- ZrNbNi6 in Pmm2: RPA on RPBE's orbitals, for PBEsol's lowest face surface energy in the random phase approximation 2.44 J/m^2
- K2HfO3 in Immm: RPA on RPBE's orbitals, for r2SCAN+rVV10's lowest face surface energy in the random phase approximation 0.27 J/m^2
- Al3C in R-3m: RPA on RPBE's orbitals, for r2SCAN+rVV10's lowest face surface energy in the random phase approximation 1.23 J/m^2
- Ba3Sn2O7 in I4/mmm: RPA on RPBE's orbitals, for r2SCAN's lowest face surface energy in the random phase approximation 0.63 J/m^2